Computed values

[PBE0-D3(BJ)] gas-phase reaction RhBr2 → RhBr + Br: Rh-Br internuclear distance to the outgoing ligand in the undissociated reactant = 2.334 Å, summed Wiberg-Mayer bond order to the departing ligand = 0.89, compliance-based force constant of the bond that breaks = 207 N/m, q_Bader(leaving ligand) in the reactant = -0.39 e, electronic dissociation energy to unrelaxed fragments = 277 kJ/mol